DFT results

| Compound | Symmetry | System | Functional | Remark | Result | expt. |
|---|---|---|---|---|---|---|
| Zr5LuLa2S11 | Cm, No. 8 | - | r2SCAN | - | calculated bandgap energy 0.00 eV | - |
| Zr9Sc4S24 | Cm, No. 8 | - | r2SCAN+rVV10 | - | modulus of elasticity in shear 26 GPa; Young's modulus 65 GPa | - |
| Mg4SrBaN4 | P-3m1, No. 164 | - | r2SCAN | - | bulk elastic modulus 97 GPa | - |
| Dy15AsO24 | R3, No. 146 | - | HSEsol | - | density 8.29 g/cc; decomposition energy (negative if stable) 44 meV/atom | - |
| Ca2CuAlAs2Se | P2/m | neutral Se vacancy | r2SCAN | - | change in net spin moment caused by a single vacancy 0.00 μ_B | - |
| Os3WTi2 | P-3m1, No. 164 | - | r2SCAN | - | density 15.93 g/cc; decomposition energy (negative if stable) 148 meV/atom; atomization energy per atom 7.35 eV atom⁻¹; D(E_F) 0.82 per eV per atom | - |
| SnSi2O5 | P21/c | (010) surface | r2SCAN | - | ionisation energy 5.34 eV | - |
| Ca4GeSiO8 | P21/m, No. 11 | - | r2SCAN+rVV10 | - | modulus of elasticity in shear 50 GPa; Young's modulus 129 GPa | - |
| hexagonal Laves phase Co3Mn2Ge(11-22) surface | P63/mmc, No. 194 | - | r2SCAN | - | surface energy γ 1.98 J/m² | - |
| alpha-Ga2O3 | R-3c | (10-17) surface | r2SCAN+rVV10 | - | surface energy γ 1.75 J/m² | - |
| PaYb2N3 | C2/m, No. 12 | - | HSE06 | - | calculated lowest direct bandgap 0.28 eV | - |
| YAl2Si2 | P-3m1 | (01-11) surface | the study of adsorption in HSE06+D4 (starting from r2SCAN's structures) | - | H adsorption energy (HSE06+D4) -0.56 eV | - |
| 1T-ZrS2 | P-3m1, No. 164 | - | r2SCAN+D4 | - | modulus of elasticity in shear 23 GPa; Young's modulus 57 GPa | - |
| RhY3Sb3 | P3m1, No. 156 | - | PBEsol | - | atomic volume 26.3 Å³ per atom | - |
| CuGa3As2Te2 | P-4m2 | - | HSE06 | - | calculated bandgap energy 0.93 eV | - |
| HfGe4O10 | Pbcn, No. 60 | - | r2SCAN | - | formation enthalpy -2.18 eV atom⁻¹ | - |
| Ca2ZnGa | Pmc21 | (011) surface | r2SCAN | on the second side of (011), with the saddle 0.11 eV below the gas | ΔE‡_diss from NH3(g) (r²SCAN) 0.00 eV | - |
| Sr2N | P63mc | - | r2SCAN+rVV10 | - | magnetic moment per atom 0.00 μB/atom | - |
| TcWTaC2N(0 0 1) surface | Amm2, No. 38 | - | r2SCAN | - | surface energy γ 2.31 J/m² | - |
| CdOHF | P212121, No. 19 | - | r2SCAN+rVV10 | - | electron density-of-states effective mass 0.38 m₀; m*_DOS,h 10.07 m₀; minimum interband spacing to the next-higher band over near-edge electron states 3.93 eV; m*_e along the lightest axis 0.36 m₀; maximum directional electron effective mass 0.41 m₀; energy of the lowest opposite-spin conduction state above the conduction band minimum 0.00 eV | - |
| SnInTi2 | I4/mmm, No. 139 | - | r2SCAN | - | atomic volume 19.3 Å³ per atom | - |
| orthorhombic Bi2Se3 | - | - | r2SCAN | - | formation enthalpy -0.42 eV atom⁻¹ | Bi2Se3 (R-3m): formation enthalpy = -0.2906 eV/atom |
| Ag4AuRu3S8O32 | P-1, No. 2 | - | HSE06 | - | calculated bandgap energy 0.89 eV | - |
| Co7Na3O14(0 2 1) surface | Cm, No. 8 | - | r2SCAN+U+rVV10 | - | surface energy γ 1.22 J/m² | - |
| Pd3MnTe8 | C2/m, No. 12 | - | r2SCAN+rVV10 | - | atomic volume 24.9 Å³ per atom | - |
| Sn2Co12K3As34 | C2/m, No. 12 | - | r2SCAN | - | density 6.88 g/cc; decomposition energy (negative if stable) 33 meV/atom; atomization energy per atom 3.49 eV atom⁻¹; D(E_F) 0.21 per eV per atom | - |
| WAs2O7 | P1, No. 1 | - | r2SCAN+U | - | bulk elastic modulus 28 GPa | - |
| Dy31SbO48 | R3, No. 146 | - | HSE06 | 4f levels left out | calculated band gap including spin-orbit coupling 3.85 eV | - |
| Hg2Ti2N | R-3m, No. 166 | - | r2SCAN | - | magnetic moment per atom 0.00 μB/atom | - |
| SnIn2Te | I-42d, No. 122 | - | r2SCAN+rVV10 | - | bulk elastic modulus 39 GPa | - |
| Ag4Bi2O5 | Pnna | - | r2SCAN | no self-trapped carrier was found | self-trapping energy E_ST for electrons 0.00 eV; electron self-trapping energy at a metal or metalloid site 0.00 eV | - |
| Mg3Zr4N7 | R3m | - | r2SCAN | - | magnetic moment per atom 0.00 μB/atom | - |